third activated complex of the reaction in which H3PO4 splits the tungsten–oxygen bond of WO2(OH)-OWO2OH (a cluster mimicking WO3) in aqueous solution, 1 further explicit water, etchant at 1 mol/L, a path on which the metal first binds the new group; at this point: W-O breaks; ωB97M-V/SMD//B3LYP-D4; intrinsic atomic orbital (IAO) charge on the W center: 2.09 e; net atomic charge of the leaving O from IAO population analysis: -0.66 e
third transition state in the aqueous cleavage of the W-O bond of WO2(OH)-OWO2OH (a cluster model of WO3) by two HF, 3 further explicit waters, etchant at 1 mol/L, its parts already together, a path on which the metal first binds the new group; at this point: W-O breaks; ωB97M-V/SMD//B3LYP-D4; intrinsic atomic orbital (IAO) charge on the W center: 2.21 e; net atomic charge of the leaving O from IAO population analysis: -0.77 e